Calculated properties

melt-quenched amorphous InGaZnO4 (quench rate 3 K/ps), metal atom (of those within 4 Å) whose 1s level changes most at an O vacancy (charge +2) | HSE06 ΔSCF on r²SCAN geometries (remark: not checked against measurements; a learned potential made the glass; without the cell's charged background, about 0.2 eV higher per unit of positive charge; some sites include a lasting rearrangement of the glass) | core-level Zn 2p binding-energy shift (relative to its element's mean in the defect-free film, lowest of 11 sites where that is Zn) 0.30 eV | core-level Zn 2p binding-energy shift (relative to its element's mean in the defect-free film, highest of 11 sites where that is Zn) 1.26 eV | core-level Zn 2p binding-energy shift (relative to its element's mean in the defect-free film, mean over the 4 sites where it's bonded to 3 O) 1.07 eV | core-level Zn 2p binding-energy shift (relative to its element's mean in the defect-free film, mean over the 7 sites where it's bonded to 4 O) 0.60 eV